Computed values

Co2GeSiTi2 [Pmc21], Pmc21 order with 67% unlike pairs; DFT-HSE06 (remark: doubtful: it includes the strain energy of another functional's geometry); E − E(Pmc21 order, 25% unlike pairs) -1.498 meV atom⁻¹